DFT results

crystal  symmetry  case  method  remark  result  experiment
monoclinic RhCu₄Al₅  #12  +1.5% biaxial strain in the (010) plane  PBEsol  -  computed band gap 0.00 eV  -
monoclinic ordered KTa₀.₅Nb₀.₅O₃  #8  -1% uniaxial strain along [001]  r2SCAN  -  d_max from O to its first coordination shell 2.153 angstrom  -
orthorhombic SrLi₂Pd  #63  -  SOGGA  -  volume per atom 22.6 A^3/atom  -
orthorhombic ordered SrMgSi₀.₅Ge₀.₅  #46  -  r²SCAN+SOC  doubtful: it includes the strain energy of another functional's geometry  enthalpy of formation -0.56 eV per atom  -
hexagonal ordered Hf₀.₅Zr₀.₅N  #187  started as P-6m2  vdW-DF2  doubtful: it includes the strain energy of another functional's geometry  enthalpy of formation -1.79 eV per atom  -
triclinic K₂Ag₂TiS₄  #1  -  MACE-MPA-0 (machine-learned potential)  -  polycrystalline shear wave velocity 1.461 km s⁻¹; θD from elastic constants 161.9 K  -
FeIn2S4  I-4  -1.5% biaxial strain in the (110) plane  r2SCAN  -  c lattice constant 10.83 angstrom; mass per unit volume 4.105 g/cm³; average nearest-neighbor distance 2.369 angstrom; d_min(Fe–first shell) 2.325 angstrom; d_max from Fe to its first coordination shell 2.332 angstrom; strain perpendicular to the (110) plane 0.830 %  unstrained FeIn2S4 (indite, Fd-3m): density 4.67 g/cm³
hexagonal SbCl₅  #194  -  HSE06+D3  doubtful  hole effective mass mh* harmonically averaged over directions 4.632 m₀  -